Computed values

compound  system  method  result
gaseous CH2  name: methylene  ωB97X-D3(BJ)  C-H distance (center to ligand) 1.081 Å; H-C-H angle 135 degrees
gaseous SiCl3OCH3  -  PBE0-D3(BJ)  C-H distance 1.09 Å; C-O distance 1.42 Å; Si-O distance 1.61 Å; shortest Si-Cl distance 2.020 Å; longest Si-Cl distance 2.03 Å
pre-reaction complex for the gas-phase abstraction reaction Zn(C2H5)2 + OH → Zn(C2H4)(C2H5) + H2O  total electron spin 1/2  ωB97X-D3(BJ)  C-H distance (bond that the reaction breaks) 1.10 Å; C-H Mayer bond order (bond that the reaction breaks) 0.96; O-H distance (bond that the reaction forms) 2.78 Å; O-H Mayer bond order (bond that the reaction forms) 0.00
gas-phase abstraction TS connecting the reactants Zn(CH3)2 + CH3 to the products Zn(CH2)(CH3) + CH4  on the doublet potential energy surface  ωB97X-D3(BJ)  C-H distance (breaking bond) 1.31 Å; C-H Mayer bond order (breaking bond) 0.56; C-H distance (forming bond) 1.39 Å; C-H Mayer bond order (forming bond) 0.49
abstraction reaction SiH(CH3)3 + H → SiH(CH2)(CH3)2 + H2 in the gas phase  -  ωB97X-D3(BJ)  C-H distance (reacting bond in the first reactant) 1.10 Å; C-H Mayer bond order (reacting bond in the first reactant) 0.93; Hirshfeld charge on the C at the reaction site in the first reactant -0.24 e
transition state of the gas-phase abstraction Ru(dmbd)(CO)3 + NH2 → Ru(CH3C(CH2)C(CH2)CH2)(CO)3 + NH3  doublet path; dmbd: 2,3-dimethylbutadiene  ωB97X-D3(BJ)  C-H distance (breaking bond) 1.28 Å; C-H Mayer bond order (breaking bond) 0.59; N-H distance (forming bond) 1.31 Å; N-H Mayer bond order (forming bond) 0.48
reactant complex of the gas-phase abstraction Ru(cymene)(chd) + H → Ru(cyclo[CH2CHCHCHCHCH])(cymene) + H2  doublet; chd: 1,3-cyclohexadiene, cymene: p-cymene  ωB97X-D3(BJ)  C-H distance (bond that the reaction breaks) 1.10 Å; C-H Mayer bond order (bond that the reaction breaks) 0.94; H-H distance (bond that the reaction forms) 2.59 Å; H-H Mayer bond order (bond that the reaction forms) 0.00
an intermediate of the gas-phase oxidative addition Ir(MeCp) + CH4 → IrH(MeCp)(CH3)  triplet, with both the old and the new bonds  ωB97X-D3(BJ)  C-H distance (bond that the reaction breaks) 1.14 Å; C-H Mayer bond order (bond that the reaction breaks) 0.84; Ir-C distance (bond that the reaction forms) 2.33 Å; Ir-C Mayer bond order (bond that the reaction forms) 0.29; Ir-H distance (bond that the reaction forms) 1.99 Å; Ir-H Mayer bond order (bond that the reaction forms) 0.18
the reactant complex of the gas-phase abstraction Ru(PhEt)(chd) + OH → Ru(cyclo[C(CHCH3)CHCHCHCHCH])(chd) + H2O  doublet; PhEt: ethylbenzene, chd: 1,3-cyclohexadiene  ωB97X-D3(BJ)  C-H distance (bond that the reaction breaks) 1.10 Å; C-H Mayer bond order (bond that the reaction breaks) 0.94; O-H distance (bond that the reaction forms) 2.62 Å; O-H Mayer bond order (bond that the reaction forms) 0.00
the reactant complex of the gas-phase abstraction Ru(Me-amd)2(CO)2 + H → Ru(CH3NC(CH3)NCH2)(Me-amd)(CO)2 + H2  doublet; Me-amd: N,N'-dimethylacetamidinate  ωB97X-D3(BJ)  C-H distance (bond that the reaction breaks) 1.10 Å; C-H Mayer bond order (bond that the reaction breaks) 0.94; H-H distance (bond that the reaction forms) 3.55 Å; H-H Mayer bond order (bond that the reaction forms) 0.00
transition state of the gas-phase abstraction Ir(MeCp)(chd) + CH3 → Ir(cyclo[C(CH2)CHCHCHCH])(chd) + CH4  doublet path; chd: 1,3-cyclohexadiene  ωB97X-D3(BJ)  C-H distance (breaking bond) 1.30 Å; C-H Mayer bond order (breaking bond) 0.56; C-H distance (forming bond) 1.39 Å; C-H Mayer bond order (forming bond) 0.50
the gas-phase abstraction Pt(MeCp)(CH3)3 + NH2 → Pt(MeCp)(CH2)(CH3)2 + NH3  -  ωB97X-D3(BJ)  C-H distance (reacting bond in the first reactant) 1.10 Å; C-H Mayer bond order (reacting bond in the first reactant) 0.96; Hirshfeld charge on the Pt in the first reactant 0.49 e; Hirshfeld charge on the C at the reaction site in the first reactant -0.22 e
gas-phase reaction between Zn(C2H5)2 and OH yielding Zn(CH3CH)(C2H5) and H2O by abstraction  -  ωB97X-D3(BJ)  C-H distance (reacting bond in the first reactant) 1.11 Å; C-H Mayer bond order (reacting bond in the first reactant) 0.94; Hirshfeld charge on the Zn in the first reactant 0.48 e; Hirshfeld charge on the C at the reaction site in the first reactant -0.26 e
reactant complex of the gas-phase abstraction Cu(acac)2 + CH3 → Cu(CH3C(O)CHC(CH2)O)(acac) + CH4  triplet; acac: acetylacetonate  ωB97X-D3(BJ)  C-H distance (bond that the reaction breaks) 1.10 Å; C-H Mayer bond order (bond that the reaction breaks) 0.95; C-H distance (bond that the reaction forms) 4.56 Å; C-H Mayer bond order (bond that the reaction forms) 0.00
gas-phase abstraction Pt(CH3)2(cod) + Cl → Pt(cyclo[CH2CH2CHCHCH2CHCHCH])(CH3)2 + HCl  cod: 1,5-cyclooctadiene  ωB97X-D3(BJ)  C-H distance (reacting bond in the first reactant) 1.11 Å; C-H Mayer bond order (reacting bond in the first reactant) 0.94; Hirshfeld charge on the Pt in the first reactant 0.36 e; Hirshfeld charge on the C at the reaction site in the first reactant -0.07 e
transition state of the gas-phase abstraction Ru(dmpd)2 + OH → Ru(CH3C(CH2)CHC(CH2)CH2)(dmpd) + H2O  doublet path; dmpd: 2,4-dimethylpentadienyl  ωB97X-D3(BJ)  C-H distance (breaking bond) 1.33 Å; C-H Mayer bond order (breaking bond) 0.55; O-H distance (forming bond) 1.31 Å; O-H Mayer bond order (forming bond) 0.38